r²SCAN run on Au3Sn3Bi2Sb [P1] finished: mean bond length at the Bi site for 4-fold coordination = 2.960 angstrom
PET-OMat-S+D3(BJ) (machine-learned potential) run on AuAlS2 [Ibam] finished: ΔEf = -0.75 eV atom⁻¹
PBEsol run on Y4RuPt3 [P4/mmm], neutral Pt vacancy (site 2 of 2), 32-atom cell, from the pure elements finished: energy of formation = 2.24 eV
r2SCAN+D3(BJ) run on LaOPZn [P4/nmm, no. 129], (101)-oriented surface, 7.3 Å thick film finished: computed energy gap = 1.52 eV [lab value: bulk LaOPZn (P4/nmm): band gap = 1.5 eV (approximate)]
v2-sregTM run on B₂Fe₂NbTa [Amm2, no. 38], neutral V(Ta), supercell of 30 atoms finished: density of electronic states g(E) within roughly 0.4 eV on either side of the Fermi level = 0.455 states/eV per atom, DOS spin polarization near EF = -12.86 %, total spin magnetic moment of the cell = 21.24 μB, max. atomic spin moment ms = 2.472 μB
PBEsol run on GeK₂PbSe₄Sn [Cm, no. 8] finished: enthalpy of mixing ΔH_mix from the C2/m end members K₂PbSn₂Se₄ and K₂PbGe₂Se₄ = -3.114 meV atom⁻¹
r2SCAN+SOC run on CoGa₅Sr [P4/mmm, no. 123], Hf(Sr), sublattice concentration 1/4 finished: density of electronic states g(E) within roughly 0.4 eV on either side of the Fermi level = 0.333 states/eV per atom
LDA run on Heusler MnRu₂Sb, Co(Mn), sublattice concentration 1/8 finished: density of electronic states g(E) within roughly 0.4 eV on either side of the Fermi level = 0.682 states/eV per atom, DOS spin polarization near EF = 56.67 %, total spin magnetic moment of the cell = 30.12 μB, max. atomic spin moment ms = 3.281 μB
r²SCAN run on O₄RuY [P2₁/c, no. 14], (001)-oriented surface, 7.2 Å thick film finished: computed energy gap = 0.00 eV
HSE06 run on AlNbTaW₅ [Pm, no. 6] finished: ΔEf = -0.01 eV atom⁻¹
TASK run on CuHoS₂ [Pnma, no. 62] (remark: not the ground state) finished: total magnetic moment per atom = 1.00 μB per atom
HSE06 run on Mg3CuAl3Ge2 [P-62m], (10-10) surface, 5.8 Å film finished: density of electronic states g(E) within roughly 0.2 eV on either side of the Fermi level = 0.482 states/eV per atom